First-principles data

r²SCAN+rVV10 run on amorphous Si3N4 with 4.3×10¹⁴ cm⁻² NH2 and 4.3×10¹⁴ cm⁻² NH, reaction MoOF4 → MoOF3* + F* (opening one of the surface's Si-N bonds), slab cell with a surface area of 1.16 nm² (remark: not checked against measurements; its edge-sharing tetrahedra may be unusually reactive; one patch of a glass that a learned potential made; the slab has a lower form) finished: final-state energy with products adsorbed, relative to reactants at infinite separation = -1.67 eV
RPBE//rev-vdW-DF2 run on the reaction CH2C(O)CHCO* → CHC(O)CHCO* + H* on Ru(10-11) (remark: not checked against measurements) finished: reaction energy for separately adsorbed reactants and products = 0.16 eV
rev-vdW-DF2 on r²SCAN+rVV10 geometries run on silicon-rich hydrogenated amorphous silicon nitride (SiN:H) with 13% H (modelled as Si52N56H16), reaction Si-N + H2O → Si-OH + H-N of one molecule with one Si-N bond, at one 1.81 Å bond picked for a low product, with the attacked Si bonded to 1 H, 2 N and 1 Si, and the leaving N to 3 Si at angles of 107° and 133° to the bond (remark: the same calculation in r2SCAN+rVV10 missed its lab check on reaction energies; the glass is a bond-switching model; includes a lasting rearrangement of the glass) finished: energy of the product minus that of the free molecule plus the empty glass = -1.08 eV
rev-vdW-DF2 run on the reaction Si2* → 2 Si* on Al/Rh-terminated RhAl(110) (remark: not checked against measurements; an adsorbate's atoms are at most weakly bonded to each other) finished: reaction energy for separately adsorbed reactants and products = -0.10 eV
optB88-vdW//rev-vdW-DF2 run on the reaction PH3* → PH2* + H* on Al-terminated θ-CuAl2(001) (remark: not checked against measurements) finished: reaction energy for separately adsorbed reactants and products = -0.52 eV
HSE06-D3(BJ)//r²SCAN+rVV10 run on H/Ge(110) at a coverage of one H on every top-layer Ge atom, etch step (*Ge)(*GeH)2GeH + H(g) → (*GeH)2GeH2 + *Ge• (H• breaking the Ge-Ge back bond), 1.36 nm² slab model (remark: not checked against measurements) finished: energy of reaction (infinitely separated reactants to product) = -0.92 eV
HSE06-D3(BJ)//r²SCAN+rVV10 run on surface site with coordination number 5 on α-AlF3(01-12), ligand transfer F* + AlCl3 → Cl* + AlFCl2, which hands Cl to a top Al atom (originally bonded to 5 F), A = 1.92 nm² per surface cell (remark: not checked against measurements; the ligand ends on another atom) finished: ΔE_rxn (separated reactants → separated products) = 0.09 eV
HSE06-D3(BJ)//r²SCAN+rVV10 with a CCSD(T) cluster correction run on H/Si(111) at a coverage of one H on every top-layer Si atom, etch step (*Si)SiH2(OH) + H(g) → *Si• + SiH3(OH)(g) (H• breaking the last Si-Si back bond), 1.15 nm² slab model (remark: not checked against measurements) finished: ΔE (separated reactants → separated products) = -0.94 eV
optB88-vdW//r²SCAN+rVV10 run on clean (111) facet of Cu, reaction C2F3O2* → CF3* + CO2 at a full inhibitor layer of CF3COOH (bound by CF3COOH → C2O2F3* + ½ H2; 6.1 per nm²), slab cell with a surface area of 1.48 nm² (remark: r2SCAN+rVV10 missed its lab check on layers' densities and losses; other bonds change too; the gaseous product is hardly bound there) finished: reaction energy before product desorption = 2.09 eV
RPBE//rev-vdW-DF2 run on the reaction SiHBr2* → SiHBr* + Br* on Si-terminated hexagonal MoSi2(10-11) (remark: not checked against measurements; the surface itself rearranges) finished: reaction energy for separately adsorbed reactants and products = -0.70 eV
rev-vdW-DF2 on r²SCAN+rVV10 geometries run on H-free amorphous silicon oxycarbide with 9 at.% C (Si42C10O64 model), reaction Si-O + HCl → Si-Cl + H-O of one molecule with one Si-O bond, attack at Si bearing 3 O and 1 C, leaving O attached to 2 Si with a bond angle of 125°, at one 1.68 Å bond selected for a low-energy product (remark: the same calculation in r2SCAN+rVV10 missed its lab check on reaction energies; the glass is a bond-switching model) finished: energy of the product minus that of the free molecule plus the empty glass = -0.71 eV
RPBE//rev-vdW-DF2 run on elementary step SiH2I* → SiHI* + H* at the Co/Si-terminated (100) surface of CoSi (remark: not checked against measurements; a bond is so stretched that an adsorbate may be little more than its pieces) finished: reaction energy for separately adsorbed reactants and products = 0.26 eV
rev-vdW-DF2 run on surface reaction CH3O* → CH3* + O* on the Si-terminated IrSi(011) surface (axes b < a < c) (remark: not checked against measurements) finished: reaction energy for separately adsorbed reactants and products = 0.14 eV
r²SCAN+rVV10//rev-vdW-DF2 run on MoOF(a) → MoO(a) + F(a) on the Mo(111) facet (remark: this method puts whole depositions too far uphill) finished: reaction energy for separately adsorbed reactants and products = 0.40 eV
RPBE//rev-vdW-DF2 run on decomposition of adsorbed CHC to adsorbed CH and adsorbed atomic carbon on Si-terminated Mo5Si3(110) (remark: not checked against measurements) finished: reaction energy for separately adsorbed reactants and products = 0.32 eV
r²SCAN on r²SCAN+rVV10 geometries run on carbon-doped oxide (SiCOH) with one CH3 per Si (amorphous Si22C22O33H66 model), reaction Si-O + H2O → Si-OH + H-O of one molecule with one Si-O bond, mean of representative bonds, n = 3 (remark: the same calculation in r2SCAN+rVV10 missed its lab check on reaction energies; the glass is a bond-switching model) finished: energy of the product minus that of the free molecule plus the empty glass = 0.13 eV